DFT results

* BaGe2Te4 [I4/m]: r²SCAN+rVV10 interband contribution to ε$_2$ at 0.5 eV 11, interband contribution to ε$_2$ at 0.75 eV 6.5, interband contribution to ε$_2$ at 1 eV 7.1, interband contribution to ε$_2$ at 1.25 eV 6.5, interband contribution to ε$_2$ at 1.5 eV 4.8, interband contribution to ε$_2$ at 2 eV 6.4
* tetragonal TmCo₂Ge₂ [I4/mmm]: DFT-r2SCAN interband contribution to ε$_2$ at 0.5 eV 74, interband contribution to ε$_2$ at 0.75 eV 39, interband contribution to ε$_2$ at 1 eV 31, interband contribution to ε$_2$ at 1.25 eV 28, interband contribution to ε$_2$ at 1.5 eV 20, interband contribution to ε$_2$ at 2 eV 13
* orthorhombic Hf$_2$IrPt$_5$ [Pbam]: DFT-r2SCAN interband contribution to ε$_2$ at 0.5 eV 30, interband contribution to ε$_2$ at 0.75 eV 19, interband contribution to ε$_2$ at 1 eV 18, interband contribution to ε$_2$ at 1.25 eV 19, interband contribution to ε$_2$ at 1.5 eV 24, interband contribution to ε$_2$ at 2 eV 24
* hexagonal Mg$_4$Pt$_2$InGa [P-6m2]: DFT-r2SCAN interband contribution to ε$_2$ at 3 eV 9.2, interband contribution to ε$_2$ at 5 eV 5.9